[MS2] Ir₂Sc₄Cd (R-3m): DOS within ~0.2 eV of E_F = 0.661 states/eV per atom
[HSEsol] Al₅Pt₄Ir (P4/mmm), in the IrCo₄Al₅ lattice: DOS within ~0.2 eV of E_F = 0.213 states/eV per atom
[DFT-LDA] hexagonal NbB₂, +3.6% biaxial strain parallel to (10-10), zero out-of-plane strain: DOS within ~0.2 eV of E_F = 0.373 states/eV per atom, mean carrier speed at the Fermi energy = 7.628 10⁵ m/s, total energy per atom referenced to zero strain = 51.18 meV atom⁻¹, average in-plane stress (σ_xx + σ_yy)/2 (tensile > 0) = 23.26 GPa
[DFT (PBEsol)] Cu₃Ag₂Ru (P3m1): DOS within ~0.2 eV of E_F = 0.638 states/eV per atom, largest single-site spin moment (m_max) = 0.411 μ_B
[MVS] Ag₂W₂NbTa₃ (Pmm2), P = 12 GPa: DOS within ~0.2 eV of E_F = 0.765 states/eV per atom
[LDA (VWN)] Hg₂Pd₅Mg (I4/mmm): DOS within ~0.2 eV of E_F = 0.194 states/eV per atom
[DFT (PBEsol)] HgSn₂SeTe₂ (I4/mmm), in the Pb₂HgSeTe₂ lattice: DOS within ~0.2 eV of E_F = 0.248 states/eV per atom
[r2SCAN meta-GGA] Nb₂TaSi₂ (P4/mbm), +1.6% biaxial strain parallel to (110), zero out-of-plane strain: DOS within ~0.2 eV of E_F = 0.568 states/eV per atom, total energy per atom referenced to zero strain = 11.35 meV atom⁻¹, average in-plane stress (σ_xx + σ_yy)/2 (tensile > 0) = 7.240 GPa
[r2SCAN meta-GGA] Cu₂Mg₂Si₃ (C2/m): DOS within ~0.2 eV of E_F = 0.261 states/eV per atom
[SG4] Co₅Ta₃ (Cmmm), P = 4 GPa: DOS within ~0.2 eV of E_F = 0.910 states/eV per atom
[MS-B86bl] FeCoPd6 (P4/mmm), -1.5% biaxial strain in the (001) plane: DOS within ~0.2 eV of E_F = 0.773 states/eV per atom, degree of spin polarisation around E_F = -34.07 %, largest single-site spin moment (m_max) = 3.375 μ_B
[r2SCAN meta-GGA] Cr₂V₅Mn (I4/mmm), in the TiV₅Cr₂ lattice (remark: doubtful): DOS within ~0.2 eV of E_F = 1.148 states/eV per atom, degree of spin polarisation around E_F = -10.69 %, largest single-site spin moment (m_max) = 2.148 μ_B
[MS-B86bl] Zr₃SSe₃Te₂ (P3m1), under biaxial strain of -1.2% in the (0001) plane: DOS within ~0.2 eV of E_F = 0.238 states/eV per atom
[DFT (PBEsol)] Co₂ZrSb (P6₃/mmc): DOS within ~0.2 eV of E_F = 0.890 states/eV per atom, shear modulus (VRH average) = 81.10 GPa, Hill-averaged Young's modulus = 211.5 GPa, elastic stiffness c11 = 310.0 GPa, elastic stiffness c12 = 146.4 GPa, elastic stiffness c13 = 116.0 GPa
[DFT-LDA] Ni₄Pt₃Co (Imm2), under biaxial strain of +2% in the (100) plane: DOS within ~0.2 eV of E_F = 1.497 states/eV per atom, degree of spin polarisation around E_F = -47.16 %, largest single-site spin moment (m_max) = 1.789 μ_B
[v2-sregTM] PbHf₃O (Cmcm): DOS within ~0.2 eV of E_F = 0.550 states/eV per atom